Simulation summary

revTPSS predicts that yttrium bismuth nitride (Y₂BiN₂) (I4/mmm) has a calculated VBM–CBM gap of 0.0 eV.
PBEsol+DMFT gives VO2 (I41/a) (on the lattice of NbO2) a calculated VBM–CBM gap of 0.3 eV. In experiments on unstrained VO2 (phase not stated), the band gap is 0.67 eV (semiconducting state, below transition).
HSE06@PBE predicts that K2ZnH4 (I4/mmm) has a calculated VBM–CBM gap of 2.4 eV.
LDA gives AlSnCo₂Ir₂Hf₂ (P4̄m2) a calculated VBM–CBM gap of 0.0 eV.
HSE06 predicts that osmium iridium cobalt silicide (Os₄IrCoSi₂) (P4̄m2) has a calculated VBM–CBM gap of 0.0 eV.
PBEsol+SOC predicts that Fe3Al (Fm-3m) (-0.75% uniaxial strain along [110]) has a calculated VBM–CBM gap of 0.0 eV. In experiments on unstrained Fe3Al (Fm-3m), the band gap is 0 eV (metallic, no gap).
PBEsol+DMFT predicts that HfRh2P2 (P-3m1) has a calculated VBM–CBM gap of 0.0 eV.
PBEsol+D3 gives AsOF (Cc) (+3% biaxial strain in the (100) plane) a calculated VBM–CBM gap of 4.2 eV.